K4Cu4AlF15 (Pm)
functional: HSE
mean atomic volume: 13.8 Å³ per atom

Ba2 O6 Pb1 Ti1 (#225)
functional: r²SCANh
mean atomic volume: 14.0 Å³ per atom

Ca5Sb2Te3Cl10 (R-3m)
functional: HSE
calculated min. direct gap: 1.15 eV

Rh1 Ru1 Sb1 Sc1 (#216)
functional: r²SCAN
largest atom-resolved magnetic moment: 0.61 μ_B
magnetization: 0.18 T
absolute spin polarisation at the Fermi level: 97 %
energy advantage of parallel spin alignment over the best alternative arrangement: 19 meV per magnetic atom

Na3 P1 (#225)
functional: HSE
calculated min. direct gap: 1.35 eV
calculated density: 2.00 g/cm3
energy relative to competing phases: 55 meV/atom
experiment: Na3 P1 (P63/mmc): density = 1.75 g/cm³ (X-ray density)

Ag2 Cl6 Re1 (#148), transition: Néel
functional: PBE linear response
linear-response Curie–Weiss temperature Θ_CW: -202 K

Sb1 Sr1 (#59)
functional: r²SCAN
calculated density: 4.61 g/cm3
energy relative to competing phases: -21 meV/atom
cohesive energy per atom: 3.34 eV atom⁻¹

ZrNbI5 (P-1)
functional: r²SCAN+D4
remark: the crystal is unstable
ΔE for release of solid I: 0.87 eV per I atom

As2 Cs1 Li1 O6 (#1)
functional: HSE
calculated min. direct gap: 5.45 eV

Co1 F4 Sr1 (#88), j: 1.4, double counting: following, kelvin: 600
functional: PBEsol+DMFT at 600 K with J = 1.4 eV, paramagnetic
largest screened local moment along one axis from paramagnetic DMFT: 2.9 μ_B
largest unscreened (instantaneous) local moment along one axis within DMFT: 2.95 μ_B

Li3SbSe3 (P63)
functional: GGA-PBE
calculated density: 3.20 g/cm3
energy relative to competing phases: 45 meV/atom
cohesive energy per atom: 3.06 eV atom⁻¹

Cs2 Li1 O4 Ru1 (#36)
functional: r²SCAN
calculated density: 4.69 g/cm3
energy relative to competing phases: 32 meV/atom
cohesive energy per atom: 4.11 eV atom⁻¹